First-principles data

Q: What does r²SCAN give for NaTa14Nb4S4 (space group P4/mmm)?
A: The bulk modulus B is 95 GPa.

Task: estimate the r2SCAN+D4 result for ThSi2N2 (space group #164).
Answer: bulk modulus B 150 GPa

Task: estimate the r²SCAN result for cubic Ca2Ge.
Answer: bulk modulus B 38 GPa

Task: estimate the r²SCAN result for Er3Cu3AlSi2 (space group #36).
Answer: bulk modulus B 99 GPa

Task: estimate the r²SCAN result for LiCa3CuO6 (space group #167).
Answer: bulk modulus B 119 GPa

Task: estimate the r²SCAN result for IrPd3Sb4 (space group #164).
Answer: bulk modulus B 125 GPa

Q: What does r²SCAN give for Ba3SrO4 (space group R-3m)?
A: The bulk modulus B is 79 GPa.

Q: What does r²SCAN give for K3Cu3Mo2S7 (space group P21)?
A: The bulk modulus B is 21 GPa.

Task: estimate the r²SCAN result for CsCl-type NiBe (spin-paired calculation).
Answer: bulk modulus B 199 GPa

Q: What does r²SCAN give for Sc2Si2O7 (space group #2)?
A: The bulk modulus B is 102 GPa.

Q: What does r²SCAN give for Cr8Se13 (space group #2)?
A: The bulk modulus B is 56 GPa.

Task: estimate the r²SCAN result for Sc2GeS4 (space group #46).
Answer: bulk modulus B 51 GPa